At the PBEsol level, w-Al₀.₇₅Sc₀.₂₅N with 6.25% Ge and 2.08% compensating vacancies on the cation sublattice (stress-free, single Al₃₂Sc₁₂Ge₃N₄₈ special quasirandom structure, collective polarization reversal through the hexagonal-BN-like intermediate) (remark: the same calculation in r2SCAN+rVV10 missed its lab check; real films switch at far lower fields) shows an intrinsic coercive field from the path's steepest slope (forward) of 15.1 MV/cm and an intrinsic coercive field from the path's steepest slope (backward) of 15.3 MV/cm.

At the r²SCAN level, Sc-doped polar orthorhombic ZrO₂ (Pca2₁) with Sc on 6.25% of cation sites and charge-compensating vacancies on 1.56% of O sites (zero stress, one Zr₃₀Sc₂O₆₃ SQS supercell, coherent switching path through the t-phase) (remark: the same calculation in r2SCAN+rVV10 missed its lab check; real films switch at far lower fields) shows an intrinsic coercive field from the path's steepest slope (forward) of 8.4 MV/cm and an intrinsic coercive field from the path's steepest slope (backward) of 7.8 MV/cm.

According to r2SCAN+rVV10, layered Sr-doped Pca2₁ ZrO₂, Sr on 6.25% of cation sites filling adjacent cation planes ⊥ b in turn, with compensating vacancies on 3.12% of O sites (crossing pathway (O through the cation planes, via Pbcm), uniform ferroelectric switching in a Zr₃₀Sr₂O₆₂ supercell at zero stress) (remark: this method missed its lab check; real films switch at far lower fields) has an intrinsic coercive field from the path's steepest slope (forward) of 17.6 MV/cm and an intrinsic coercive field from the path's steepest slope (backward) of 17.6 MV/cm.

According to r²SCAN, Mg-doped polar orthorhombic Hf₀.₅Zr₀.₅O₂ (Pca2₁) with Mg on 3.12% of cation sites and charge-compensating vacancies on 1.56% of O sites ((111)-oriented film at -3% epitaxial strain, biaxial, one Zr₁₆Hf₁₅MgO₆₃ special quasirandom structure, uniform switching through the Pbcm phase, oxygen ions passing through the cation planes) (remark: the same calculation in r2SCAN+rVV10 missed its lab check; real films switch at far lower fields) has an intrinsic coercive field from the path's steepest slope (forward) of 14.8 MV/cm and an intrinsic coercive field from the path's steepest slope (backward) of 15.6 MV/cm.